Computed values

Task: estimate the PBE result for rhombohedral Al2AsSb (R3m).
Answer: CBM effective mass 0.09 m_0

Task: estimate the rev-vdW-DF2 result for V4AlC3 MAX phase (P63/mmc) (remark: doubtful: it includes the strain energy of another functional's geometry).
Answer: E_form -0.58 eV/atom

Q: What does CHGNet 0.3.0 (machine-learned potential) give for delta-tungsten mononitride (P-6m2) (remark: without LO-TO splitting)?
A: The highest Γ-point phonon frequency is 293 1/cm.

Q: What does r2SCAN give for rhombohedral ScInGa2O6 (R3) (+0.75% (0001) biaxial strain)?
A: The strain perpendicular to the (0001) plane is -0.677 %.

Task: estimate the PET-MAD-S 1.6 (machine-learned potential) result for wurtzite aluminum nitride (P63mc).
Answer: E_form -1.65 eV/atom
Measurements on it find a formation enthalpy of -318 kJ/mol (hexagonal, 298 K).

Q: What does PBE give for tetragonal BaPbRu2O6 (P4/mmm)?
A: The density of states within about 0.2 eV of the Fermi energy is 0.565 states/eV per atom, the spin polarization near the Fermi level is 0.69 % and the largest on-site spin moment is 1.058 μB.

Q: What does HSE06 give for B-niobium pentoxide?
A: The theoretical smallest valence-to-conduction band gap at the same k-point is 4.139 eV.
In experiments on Nb2O5 (orthorhombic, Pbam), the band gap is 3.5 eV.

Task: estimate the Tersoff (force field) result for rhombohedral GeSi9 (R3m) (+2% strain along the [1-100] axis, no transverse cell relaxation).
Answer: strain energy 4.383 meV atom⁻¹ and stress along the uniaxial loading direction (positive for tension) 3.424 GPa